DFT results

According to DFT (PBEsol), the (10-10) surface of K2TiF6 (P-3m1) (4.9 Å thin film) has a conduction band minimum below the vacuum level of 2.3 eV. At the MACE-MPA-0+D3(BJ) (machine-learned potential) level, LaYO2I2 (Imma) shows an isotropic shear modulus μ (Hill approximation) of 24.86 GPa, a modulus of elasticity (Hill average) of 59.41 GPa, a highest Gamma-point phonon wavenumber of the calculated cell of 519.5 1/cm, an energy relative to the composition-weighted average of LaOI and YOI in their P4/nmm forms of 17.73 meV/atom and a Poisson's ratio (Voigt–Reuss–Hill average) of 0.195.